Simulation summary

compound  case  functional  remark  result
W(110)-(2×1)-O (0.5 ML, threefold hollow sites)  MoCl5 adsorbed, 1.13 nm² cell  transition-state theory on r²SCAN+rVV10  not checked against measurements  Arrhenius parameter Ea of molecular desorption at 250 °C 2.33 eV; log10 of the frequency factor for molecular desorption in s⁻¹ at 250 °C 17.3; log10 of the rate coefficient for molecular desorption in s⁻¹ at 150 °C -10.5; log10 of the rate coefficient for molecular desorption in s⁻¹ at 250 °C -5.1; log10 of the rate coefficient for molecular desorption in s⁻¹ at 350 °C -1.6; log10 of the rate coefficient for molecular desorption in s⁻¹ at 450 °C 1.0
bare Pt(111) slab  H2O adsorbed on a full inhibitor layer of 3-hexyne (bound by hexyne → C6H9* + ½ H2; 3.0 per nm²), 1.67 nm² cell  transition-state theory on r²SCAN+rVV10  this method missed its lab check on layers' densities and losses  Arrhenius parameter Ea of molecular desorption at 250 °C 0.19 eV; log10 of the frequency factor for molecular desorption in s⁻¹ at 250 °C 13.7; log10 of the rate coefficient for molecular desorption in s⁻¹ at 150 °C 11.4; log10 of the rate coefficient for molecular desorption in s⁻¹ at 250 °C 11.9; log10 of the rate coefficient for molecular desorption in s⁻¹ at 350 °C 12.2; log10 of the rate coefficient for molecular desorption in s⁻¹ at 450 °C 12.4
amorphous HfO2 with 6.7 OH/nm²  butylsilane adsorbed, 1.19 nm² cell  transition-state theory on ωB97M-V//r²SCAN+rVV10  not checked against measurements; one patch of a glass that a learned potential made  Arrhenius parameter Ea of molecular desorption at 250 °C 0.83 eV; log10 of the rate coefficient for molecular desorption in s⁻¹ at 150 °C 7.3; log10 of the rate coefficient for molecular desorption in s⁻¹ at 250 °C 9.3; log10 of the rate coefficient for molecular desorption in s⁻¹ at 350 °C 10.5; log10 of the rate coefficient for molecular desorption in s⁻¹ at 450 °C 11.4
TiN(111), with a full layer of O in the places of the next N, and H on one O in three, carrying the product of O-H* + Ru(EtCp)2 → O-Ru(EtCp)* + EtCpH  H2 adsorbed, 0.93 nm² cell  transition-state theory on rev-vdW-DF2//r²SCAN+rVV10  not checked against measurements; the precursor's own reaction is doubtful; the reference surface relaxed to a lower form  Arrhenius parameter Ea of molecular desorption at 250 °C 0.02 eV; log10 of the rate coefficient for molecular desorption in s⁻¹ at 150 °C 12.4; log10 of the rate coefficient for molecular desorption in s⁻¹ at 250 °C 12.4; log10 of the rate coefficient for molecular desorption in s⁻¹ at 350 °C 12.4; log10 of the rate coefficient for molecular desorption in s⁻¹ at 450 °C 12.4
amorphous SiO2 with 4.1 OH per nm²  (cyclopentadienyl)tris(dimethylamido)hafnium adsorbed on a full inhibitor layer of octylphosphonic acid (bound by OctPO3H2 + OH* → PC8H18O3* + H2O; 4.1 per nm²), less one molecule per cell,, 1.45 nm² cell  transition-state theory on rev-vdW-DF2//r²SCAN+rVV10  not checked against measurements; one patch of a glass that a learned potential made; the reference layer relaxed to a lower form; the slab has a lower form; with estimated vibrations  Arrhenius parameter Ea of molecular desorption at 250 °C 0.67 eV; log10 of the rate coefficient for molecular desorption in s⁻¹ at 150 °C 11.1; log10 of the rate coefficient for molecular desorption in s⁻¹ at 250 °C 12.7
bare Ru(0001) slab  bis(cyclopentadienyl)dimethylhafnium adsorbed on a full inhibitor layer of (dimethylamino)trimethylsilane (bound by SiMe3(NMe2) → SiC5H14N* + ½ H2; 1.9 per nm²), less one molecule per cell,, 1.57 nm² cell  transition-state theory on r²SCAN+rVV10  not checked against measurements; the inhibitors move aside, over an unknown barrier; with estimated vibrations  Arrhenius parameter Ea of molecular desorption at 250 °C 1.87 eV; log10 of the frequency factor for molecular desorption in s⁻¹ at 250 °C 20.3; log10 of the rate coefficient for molecular desorption in s⁻¹ at 150 °C -1.9; log10 of the rate coefficient for molecular desorption in s⁻¹ at 250 °C 2.4; log10 of the rate coefficient for molecular desorption in s⁻¹ at 350 °C 5.2
clean distorted cubic-phase TaN(100)  trichloro(cyclopentadienyl)hafnium adsorbed, 1.54 nm² cell  transition-state theory on rev-vdW-DF2//r²SCAN+rVV10  not checked against measurements; a structure isn't fully relaxed; its electronic state is in doubt; the ideal slab's distortion is peculiar to this cell  Arrhenius parameter Ea of molecular desorption at 250 °C 3.03 eV; log10 of the rate coefficient for molecular desorption in s⁻¹ at 150 °C -16.7; log10 of the rate coefficient for molecular desorption in s⁻¹ at 250 °C -9.8; log10 of the rate coefficient for molecular desorption in s⁻¹ at 350 °C -5.1; log10 of the rate coefficient for molecular desorption in s⁻¹ at 450 °C -1.7
bare Cu(111)  bis(ethylcyclopentadienyl)ruthenium adsorbed on a full inhibitor layer of thiophene (bound by thiophene → C4H3S* + ½ H2; 4.7 per nm²), less one molecule per cell,, 1.48 nm² cell  transition-state theory on r²SCAN+rVV10  not checked against measurements; with estimated vibrations  Arrhenius parameter Ea of molecular desorption at 250 °C 0.84 eV; log10 of the frequency factor for molecular desorption in s⁻¹ at 250 °C 18.2; log10 of the rate coefficient for molecular desorption in s⁻¹ at 150 °C 8.2; log10 of the rate coefficient for molecular desorption in s⁻¹ at 250 °C 10.2; log10 of the rate coefficient for molecular desorption in s⁻¹ at 350 °C 11.4
amorphous MoO3 with 4.1 OH per nm² (a model of molybdenum's native oxide)  MoO2Cl2 adsorbed on a full inhibitor layer of bis(dimethylamino)dimethylsilane (bound by SiMe2(NMe2)2 + H* → SiC4H12N* + C2H7N; 2.0 per nm²), less one molecule per cell,, 1.46 nm² cell  transition-state theory on r²SCAN+rVV10  not checked against measurements; one patch of a glass that a learned potential made; with estimated vibrations  Arrhenius parameter Ea of molecular desorption at 400 °C 0.61 eV; log10 of the frequency factor for molecular desorption in s⁻¹ at 400 °C 16.4; log10 of the rate coefficient for molecular desorption in s⁻¹ at 250 °C 10.5; log10 of the rate coefficient for molecular desorption in s⁻¹ at 400 °C 11.8; log10 of the rate coefficient for molecular desorption in s⁻¹ at 550 °C 12.7
bare Mo(110) slab  WCl5 adsorbed, 1.12 nm² cell  transition-state theory on r²SCAN+rVV10  -  Arrhenius parameter Ea of molecular desorption at 250 °C 5.95 eV; log10 of the frequency factor for molecular desorption in s⁻¹ at 250 °C 18.0; log10 of the rate coefficient for molecular desorption in s⁻¹ at 150 °C -52.9; log10 of the rate coefficient for molecular desorption in s⁻¹ at 250 °C -39.3; log10 of the rate coefficient for molecular desorption in s⁻¹ at 350 °C -30.1; log10 of the rate coefficient for molecular desorption in s⁻¹ at 450 °C -23.5
amorphous WO3 surface bearing 4.1 OH groups per square nanometer, a model of the native oxide on W metal  HfCl4 adsorbed on a full inhibitor layer of trimethoxy(propyl)silane (bound by Si(nPr)(OMe)3 + H* → SiC5H13O2* + CH4O; 2.0 per nm²), 1.46 nm² cell  transition-state theory on r²SCAN+rVV10  not checked against measurements; one patch of a glass that a learned potential made; with estimated vibrations  Arrhenius parameter Ea of molecular desorption at 250 °C 0.90 eV; log10 of the frequency factor for molecular desorption in s⁻¹ at 250 °C 17.6; log10 of the rate coefficient for molecular desorption in s⁻¹ at 150 °C 6.9; log10 of the rate coefficient for molecular desorption in s⁻¹ at 250 °C 9.0; log10 of the rate coefficient for molecular desorption in s⁻¹ at 350 °C 10.3
amorphous Al2O3 with 7.2 OH/nm²  bis(acetylacetonato)dioxomolybdenum adsorbed on a full inhibitor layer of (dimethylamino)trimethylsilane (bound by SiMe3(NMe2) + H* → SiC3H9* + C2H7N; 2.7 per nm²), 1.11 nm² cell  transition-state theory on rev-vdW-DF2//r²SCAN+rVV10  not checked against measurements; one patch of a glass that a learned potential made; the slab has a lower form; with estimated vibrations  Arrhenius parameter Ea of molecular desorption at 250 °C 0.64 eV; log10 of the rate coefficient for molecular desorption in s⁻¹ at 150 °C 10.9; log10 of the rate coefficient for molecular desorption in s⁻¹ at 250 °C 12.4
clean TiC(100) surface  tetrakis(dimethylamido)hafnium adsorbed, 1.21 nm² cell  transition-state theory on r²SCAN+rVV10  not checked against measurements  Arrhenius parameter Ea of molecular desorption at 250 °C 2.53 eV; log10 of the frequency factor for molecular desorption in s⁻¹ at 250 °C 23.7; log10 of the rate coefficient for molecular desorption in s⁻¹ at 150 °C -6.4; log10 of the rate coefficient for molecular desorption in s⁻¹ at 250 °C -0.6; log10 of the rate coefficient for molecular desorption in s⁻¹ at 350 °C 3.3; log10 of the rate coefficient for molecular desorption in s⁻¹ at 450 °C 6.1
clean NiAl(110) surface  MoCl5 adsorbed on a full inhibitor layer of butanethiol (bound by BuSH → C4H9S* + ½ H2; 6.5 per nm²), less one molecule per cell,, 0.92 nm² cell  transition-state theory on optB88-vdW//r²SCAN+rVV10  not checked against measurements; each molecule is taken to wait as the bound ion; the adsorbed precursor is ionized, so this holds only at about one per cell; the reference layer relaxed to a lower form; with estimated vibrations  Arrhenius parameter Ea of molecular desorption at 400 °C 1.46 eV; log10 of the rate coefficient for molecular desorption in s⁻¹ at 250 °C 2.7; log10 of the rate coefficient for molecular desorption in s⁻¹ at 400 °C 5.9; log10 of the rate coefficient for molecular desorption in s⁻¹ at 550 °C 7.9
amorphous Si3N4 with 4.3 NH2 and 4.3 NH per nm²  HfCl4 adsorbed on a full inhibitor layer of (3-aminopropyl)triethoxysilane (bound by APTES → SiC9H22NO3* + H*; 1.7 per nm²), less one molecule per cell,, 1.16 nm² cell  transition-state theory on rev-vdW-DF2//r²SCAN+rVV10  not checked against measurements; one patch of a glass that a learned potential made; the slab has a lower form; with estimated vibrations  Arrhenius parameter Ea of molecular desorption at 250 °C 2.10 eV; log10 of the rate coefficient for molecular desorption in s⁻¹ at 150 °C -6.3; log10 of the rate coefficient for molecular desorption in s⁻¹ at 250 °C -1.5; log10 of the rate coefficient for molecular desorption in s⁻¹ at 350 °C 1.8